{"formula": "InAu2Sb", "sg": "P-6m2", "case": "neutral Sb-on-In antisite, 32-atom cell", "xc": "r2SCAN-L", "density of states N(E) averaged over approximately E_F ± 0.4 eV [states/eV per atom]": 0.408}
{"formula": "tetragonal Tl5Te3", "sg": "I4/mcm", "xc": "r2SCAN", "density of states N(E) averaged over approximately E_F ± 0.4 eV [states/eV per atom]": 0.391}
{"formula": "beta-molybdenum diboride", "case": "Al(Mo), 1 out of 8", "xc": "HSE06", "density of states N(E) averaged over approximately E_F ± 0.4 eV [states/eV per atom]": 0.181}
{"formula": "tetragonal RhIn6", "sg": "P4/mmm", "case": "Zn(In) (site 1 of 3), 4.17% Zn substitution", "xc": "HSE06", "density of states N(E) averaged over approximately E_F ± 0.4 eV [states/eV per atom]": 0.365}
{"formula": "tetragonal La2NiGa10", "sg": "I4/mmm", "xc": "r2SCAN+SOC", "density of states N(E) averaged over approximately E_F ± 0.4 eV [states/eV per atom]": 0.217}
{"formula": "gamma-Cu9Al4", "xc": "r2SCAN", "density of states N(E) averaged over approximately E_F ± 0.4 eV [states/eV per atom]": 0.176}
{"formula": "tetragonal Ba2IrO4", "sg": "I4/mmm", "case": "In(Ir), 1 out of 5", "xc": "LDA", "density of states N(E) averaged over approximately E_F ± 0.4 eV [states/eV per atom]": 0.423}
{"formula": "cubic PtAg3", "sg": "Pm-3m", "case": "Ga(Ag), 1 out of 24", "xc": "PBEsol", "density of states N(E) averaged over approximately E_F ± 0.4 eV [states/eV per atom]": 0.274}
{"formula": "Ti2NbTa2C5", "sg": "R-3m", "case": "neutral Ta vacancy, 40-atom cell", "xc": "r2SCAN+SOC", "density of states N(E) averaged over approximately E_F ± 0.4 eV [states/eV per atom]": 0.255}
{"formula": "tetragonal ScPd5Te", "sg": "P4/mmm", "case": "S(Te), 1 out of 4", "xc": "HSEsol", "density of states N(E) averaged over approximately E_F ± 0.4 eV [states/eV per atom]": 0.252}
{"formula": "GeSi8C", "sg": "Imm2", "case": "P substituting for Si (site 5 of 8), 1 in 40", "xc": "OFR2", "density of states N(E) averaged over approximately E_F ± 0.4 eV [states/eV per atom]": 0.133}
{"formula": "trigonal Hf2Ta3VC6", "sg": "P3m1", "case": "neutral Va(Ta) (site 2 of 3), 48-atom supercell", "xc": "LDA", "density of states N(E) averaged over approximately E_F ± 0.4 eV [states/eV per atom]": 0.294}
{"formula": "cubic Ti3NbN4", "sg": "Pm-3m", "case": "Zr(Ti), 1 out of 12", "xc": "PBEsol", "density of states N(E) averaged over approximately E_F ± 0.4 eV [states/eV per atom]": 0.427}
{"formula": "hexagonal Ti6Al2P", "sg": "P-62m", "xc": "PBEsol", "density of states N(E) averaged over approximately E_F ± 0.4 eV [states/eV per atom]": 0.952}
{"formula": "orthorhombic Ti4Cu5Ag", "sg": "Cmmm", "xc": "r2SCAN+D3(BJ)-ATM", "density of states N(E) averaged over approximately E_F ± 0.4 eV [states/eV per atom]": 0.634, "spin polarisation in the vicinity of the Fermi level [%]": 1.76, "maximum local spin moment [μB]": 0.567}
{"formula": "tetragonal SrRuIrSi2", "sg": "I-4m2", "case": "Mo(Ru), 1 out of 5", "xc": "PBEsol", "density of states N(E) averaged over approximately E_F ± 0.4 eV [states/eV per atom]": 0.453}
{"formula": "Fe5Ni4", "sg": "I4/mmm", "case": "Ru substituting for Fe (next to 4 Fe and 8 Ni), 1 in 15", "xc": "PBEsol", "density of states N(E) averaged over approximately E_F ± 0.4 eV [states/eV per atom]": 1.114, "spin polarisation in the vicinity of the Fermi level [%]": -28.64, "total spin moment per cell [μB]": 43.62, "maximum local spin moment [μB]": 2.631}
{"formula": "orthorhombic ordered Hf0.6Ti0.4C", "sg": "Immm", "case": "neutral Vac(C) (site 3 of 3), 30-atom supercell", "xc": "HSE06", "density of states N(E) averaged over approximately E_F ± 0.4 eV [states/eV per atom]": 0.125}
{"formula": "cubic Hf2MoPd", "sg": "Fm-3m", "case": "neutral Hf(Mo), 32-atom supercell", "xc": "r2SCAN+SOC", "density of states N(E) averaged over approximately E_F ± 0.4 eV [states/eV per atom]": 0.596}
{"formula": "rhombohedral Ti4Co3", "sg": "R-3", "case": "Hf(Ti) (next to 7 Co and 7 Ti), 1 out of 16", "xc": "BEEF-vdW", "density of states N(E) averaged over approximately E_F ± 0.4 eV [states/eV per atom]": 1.179, "spin polarisation in the vicinity of the Fermi level [%]": 16.16, "total spin moment per cell [μB]": 6.873, "maximum local spin moment [μB]": 0.800}
{"formula": "trigonal TaFe2Pb3O9", "sg": "P-3m1", "case": "neutral Vac(Pb) (site 2 of 2), 30-atom supercell", "xc": "PBEsol", "density of states N(E) averaged over approximately E_F ± 0.4 eV [states/eV per atom]": 0.259, "spin polarisation in the vicinity of the Fermi level [%]": -4.10, "total spin moment per cell [μB]": 14.76, "maximum local spin moment [μB]": 2.931}
{"formula": "monoclinic MgAu6Zn5", "sg": "C2/m", "case": "neutral Vac(Zn) (site 2 of 3), 24-atom supercell", "xc": "HSE06", "remark": "doubtful", "density of states N(E) averaged over approximately E_F ± 0.4 eV [states/eV per atom]": 0.209}
{"formula": "TaPtS2Se2", "sg": "P3m1", "case": "neutral Pt-on-Ta antisite, 24-atom cell", "xc": "LDA", "density of states N(E) averaged over approximately E_F ± 0.4 eV [states/eV per atom]": 0.297}
{"formula": "tetragonal Pd5AuIn2", "sg": "I4/mmm", "xc": "PBEsol", "remark": "doubtful", "density of states N(E) averaged over approximately E_F ± 0.4 eV [states/eV per atom]": 0.529}
{"formula": "Zr4NbGa3", "sg": "I4/mcm", "xc": "LDA", "density of states N(E) averaged over approximately E_F ± 0.4 eV [states/eV per atom]": 0.985}
{"formula": "V6SnGe", "sg": "Pm-3", "xc": "r2SCAN+SOC", "density of states N(E) averaged over approximately E_F ± 0.4 eV [states/eV per atom]": 1.249}
{"formula": "triclinic Zr6B2CS3", "sg": "P-1", "xc": "OFR2", "density of states N(E) averaged over approximately E_F ± 0.4 eV [states/eV per atom]": 0.336}
{"formula": "tetragonal CoPt5Ni4", "sg": "P4/mmm", "case": "Zn(Pt) (site 2 of 3), 20% Zn substitution", "xc": "PBEsol", "density of states N(E) averaged over approximately E_F ± 0.4 eV [states/eV per atom]": 1.288, "spin polarisation in the vicinity of the Fermi level [%]": -27.47, "total spin moment per cell [μB]": 4.504, "maximum local spin moment [μB]": 1.911}
{"formula": "monoclinic HfTaCrN3", "sg": "C2/m", "xc": "MS1", "density of states N(E) averaged over approximately E_F ± 0.4 eV [states/eV per atom]": 0.374, "spin polarisation in the vicinity of the Fermi level [%]": 5.74, "maximum local spin moment [μB]": 2.561}
{"formula": "tetragonal ordered Y4Ge2.5Sn0.5", "sg": "I-4", "case": "Al(Ge) (site 1 of 2), 10% Al substitution", "xc": "r2SCAN", "density of states N(E) averaged over approximately E_F ± 0.4 eV [states/eV per atom]": 0.333}
{"formula": "tetragonal LaRu2SiAs", "sg": "I4mm", "case": "neutral Vac(Si), 25-atom supercell", "xc": "r2SCAN+SOC", "density of states N(E) averaged over approximately E_F ± 0.4 eV [states/eV per atom]": 0.561}
{"formula": "half-Heusler ErPtSb", "xc": "PBEsol", "density of states N(E) averaged over approximately E_F ± 0.4 eV [states/eV per atom]": 1.800, "spin polarisation in the vicinity of the Fermi level [%]": -84.36, "maximum local spin moment [μB]": 2.661}